First-principles data

Q: What does r2SCAN meta-GGA give for an In atom (bonded to 5 O; 3.97 Å from the defect) at an O vacancy holding one H (charge +1; as H on metal; the missing O was bonded to 1 In, 1 Ga and 2 Zn; nearest metals Ga at 1.9 Å, In at 2.3 Å, Zn at 2.6 Å, Zn at 3.1 Å and In at 3.6 Å) in amorphous InGaZnO4 (remark: such values missed their lab check, which had only other elements; a learned potential made the glass; includes a lasting rearrangement of the glass)?
A: The ¹¹⁵In NQCC (C_Q) is -153 MHz and the quadrupolar asymmetry is 0.83.